{"formula": "V_C near the interface of 4H-SiC with SiO2 on both polar c-plane faces", "case": "Si-coordinated site (CN = 4) in 4H-SiC, d = 1.3 Å from interface 1, (0001) Si face in contact with SiO2", "xc": "HSE06", "remark": "one site in one model; the defect moves or rebonds away from this site; this method missed its lab check; includes rebonding", "optical transition level for charge +2 → +1 above EV of 4H-SiC [eV]": 2.35, "reorganization energy in the final charge state, q = +2 → +1 [eV]": 0.86, "optical transition level for charge +1 → +2 above EV of 4H-SiC [eV]": 0.34, "reorganization energy in the final charge state, q = +1 → +2 [eV]": 1.15, "1D configuration coordinate offset ΔQ, charge states +2/+1 [amu^½ Å]": 6.4}